Task: estimate the B3LYP-D4/C-PCM with 12 explicit outer waters result for aqueous [Al(C2H4O7P2)(H2O)4]⁻ (octahedral, singlet, ligand bound by 2 phosphoryl O, protonated at alcohol O; ligand, in any protonation state: 1-hydroxyethane-1,1-diphosphonate).
Answer: Al–O(ligand phosphoryl) bond distance (mean) 1.856 Å, mean Al–O(H2O) bond length 1.943 Å, count of donated hydrogen bonds to outer-sphere water 6 and no. of H-bonds accepted from outer H₂O 9